Simulation summary

We ran hybrid DFT (HSE06) on N on O's site next to N on O's site in MgO (Fm-3m) (charge +3, spin 1/2, about C2v symmetry, nucleus: O with 6 Mg at 2.09 to 2.12 Å, 2.83 Å from the atom with the most spin) and found that its isotropic ¹⁷O hyperfine coupling a is 0.71 MHz, its axial ¹⁷O hyperfine coupling b (A∥ = a + 2b) is 0.11 MHz, its quadrupole coupling eQVzz/h of ¹⁷O is -0.42 MHz, its field-gradient asymmetry η is 0.14, its net spin on the atom (in its Voronoi cell) is -0.001 electrons and its net p spin on the atom (in its PAW sphere) is -0.001 electrons.
We ran r2SCAN+rVV10 on the etch step (*NH)SiF3 + H2O(g) → *NH2 + SiF3(OH)(g) (H2O breaking the last Si-N back bond) on hydroxylated α-cristobalite SiO₂(101) (4.9 OH/nm², single silanols) (1.63 nm² cell) (remark: not checked against measurements; the reference surface relaxed to a lower form) and found that its adsorption energy before reaction (negative if bound) is -0.66 eV, its reaction energy (from the separated reactants to the separated products) is 0.01 eV, its reaction energy (from the separated reactants to the separated products, at the best site found) is -0.20 eV and its reaction energy (from the separated reactants to the adsorbed products, before desorption) is -1.02 eV.
When a Ga atom (neighbours O at 1.81, 1.82, 1.85 and 1.86 Å; nearest metal Ga at 3.08 Å; 3.98 Å from the defect) at an O vacancy holding one H (charge 0; as H on metal; the missing O was bonded to 1 Ga and 2 Zn; nearest metals Zn at 1.6 Å, Zn at 1.8 Å, Ga at 2.2 Å, Zn at 3.3 Å and Ga at 3.3 Å) in amorphous InGaZnO₄ with a low mass density of 5.53 g cm⁻³ is calculated with LAK on r2SCAN geometries (remark: not checked against measurements; a learned potential made the glass; the isotropic part lacks core polarization; this form is never the stable one in HSE06), the isotropic ⁶⁹Ga hyperfine coupling is 83.9 MHz, the principal ⁶⁹Ga hyperfine value (smallest in size) is 80.3 MHz, the principal ⁶⁹Ga hyperfine value (middle in size) is 80.5 MHz and the principal ⁶⁹Ga hyperfine value (largest in size) is 91.0 MHz.
We ran rev-vdW-DF2 on the reaction Si₃H₈* → SiH₃SiH₂* + SiH₃* on Si-terminated tetragonal WSi₂(112) precovered with 12.9 O per nm² (1.24 nm² cell) (remark: this method missed its lab check on clean surfaces' barriers; the surface itself rearranges; it may split as it lands; the layer rearranges into a higher form than its reference, and a lower one may exist; may include a further rebuilding of the surface; a lower path may have been missed; no saddle, and the path may rise further) and found that its energy of the proposed path's top above the adsorbed reactant is 3.03 eV.
When a complex of Mg on the Ga site and O on the P site in gallium phosphide (in its lowest form at each charge) is calculated with DD-r2SCAN (remark: not checked against measurements), the transition level above valence band (-1/-2) is 1.88 eV, the pressure coefficient of the transition level's height above the valence band (-1/-2) is -8 meV/GPa and the pressure coefficient of the transition level's depth below the conduction band (-1/-2) is -10 meV/GPa.
We ran DFT (r2SCAN) on the recoil ejection of F from the surface of F-modified Al(111) (21.8 F nm⁻² added to the bare surface) (kick along the outward normal to the F atom, which has 2 F-Al bonds to the surface and is outermost, 0.83 nm² cell at 0 K) (remark: this method missed its lab check on differences between elements' cohesive energies) and found that its frozen-atom removal energy (to take neutral F far away with every atom frozen) is 7.94 eV.
We ran PBEsol ΔSCF on r2SCAN+rVV10 geometries on a C atom (bonded to H, C and S, and to Ge of the surface; one of 2 alike) of intact adsorbed thiophene on bare Ge(100) slab with p(2×2) dimer buckling (coverage 0.78 per nm²) (remark: not checked against measurements) and found that its core-level C 1s binding-energy shift (relative to C bonded to H, C and S in gaseous thiophene) is -1.24 eV.
When Hf-O bond breaking by H₃PO₄(aq) in HfO₂ modeled as a Hf(OH)₃-OHf(OH)₃ cluster (1 further explicit water, etchant at 1 mol/L, an alternative to the lowest path found, a path on which the metal first binds the new group) is calculated with LC-ωPBE-D3(BJ)/SMD//B3LYP-D4 (remark: this method missed its lab check; the metal has fewer neighbors than in many solids, so may react far more easily than its film; the metal may hold too few waters; ωB97M-V's barriers on metals are below measured ones; forms with a further bridge, which can be much lower, were left out), the Gibbs energy barrier at 25 °C (largest rise from the reactants or any minimum reached first) is 54.9 kJ/mol.